Calculated properties

LAK with a full core hole on r2SCAN geometries run on a-InGaZnO4 model prepared by cooling at 3 K/ps, O atom (neighbours Ga at 1.88 Å (which has 4 O), Ga at 2.00 Å (5 O), In at 2.18 Å (5 O), In at 2.28 Å (5 O); 2.24 Å from the defect) at an O vacancy (charge 0; the missing O was bonded to 3 In; nearest metals In at 1.7 Å, In at 2.1 Å, In at 2.4 Å, Ga at 2.9 Å and Ga at 3.5 Å) (remark: such values missed their lab check; a learned potential made the glass) finished: shift of the onset of the O K-edge absorption (relative to the same atom without the defect) = -0.63 eV, shift of the centroid of the O K-edge absorption (relative to the same atom without the defect) = -0.36 eV
LAK with a full core hole on r2SCAN geometries run on amorphous multicomponent oxide with In, Ga and Zn cations in a mole ratio of 2:3:1, O atom (neighbours Ga at 1.94 Å (which has 5 O), Ga at 1.95 Å (5 O), Ga at 2.15 Å (5 O), In at 2.18 Å (5 O); 2.49 Å from the defect) at an O vacancy (charge 0; the missing O was bonded to 1 In and 2 Ga; nearest metals Ga at 1.5 Å, Ga at 1.5 Å, In at 2.3 Å, Ga at 2.7 Å and Ga at 3.5 Å) (remark: such values missed their lab check; a learned potential made the glass) finished: shift of the onset of the O K-edge absorption (relative to the same atom without the defect) = -0.38 eV, shift of the centroid of the O K-edge absorption (relative to the same atom without the defect) = 0.29 eV